Compound & Symmetry & Theory & Remark & Highest Γ-point phonon frequency [cm-1] \\
\hline
aluminum vanadate (AlVO$_4$) & I4$_1$/a, No. 88 & GGA-PBEsol & without LO-TO splitting & 826 \\